Calculated properties

r2SCAN run on HfZnAl [Imma] finished: shear modulus = 93 GPa, E-modulus = 223 GPa
r2SCAN run on AgAl5S8 [No. 216] finished: shear modulus = 36 GPa, E-modulus = 97 GPa
r2SCAN+rVV10 run on HgTa2O6 [No. 60] finished: shear modulus = 43 GPa, E-modulus = 116 GPa
r2SCAN run on Sr24FeIr7O48 [No. 2] finished: shear modulus = 47 GPa, E-modulus = 123 GPa